Calculated properties

r2SCAN meta-GGA predicts that the (221) Fe₅Ni₃ surface (Cmmm, No. 65) (outermost layer FeNi, subsurface Fe₃Ni) has a WF of 4.79 eV.

r2SCAN meta-GGA gives the (10-10) ThAu₂ surface (P6/mmm, No. 191) (outermost layer Th, subsurface Au and, on the other side, outermost layer Au, subsurface Au) an average surface energy of 1.55 J m-2 and an average isotropic surface stress (positive = tensile) of 0.0 N/m.

PBE0 gives the (Sr_{Hf} + W_{Hf}) complex in ordered Hf₀.₅Zr₀.₅O₂ (Pc, No. 7) (long-range-ordered alloy) (remark: some electrons of Sr_Hf–W_Hf(-5) may be the host's own; Sr_Hf–W_Hf(-5) may not be converged; some electrons of Sr_Hf–W_Hf(-6) may be the host's own; Sr_Hf–W_Hf(-6) may not be converged) a transition level ε(-6/-5) measured from the VBM of 5.87 eV.

r2SCAN+rVV10 with HSE06 band edges gives Br_{Se} in BaGa₂Se₄ (Cccm, No. 66) (Wyckoff 8l, x/a = 0.24, y/b = 0.91, z/c = 0) a number of unpaired electrons (q = +1) of 0.00, a number of unpaired electrons (q = 0) of 1 and a number of unpaired electrons (q = -1) of 0.00.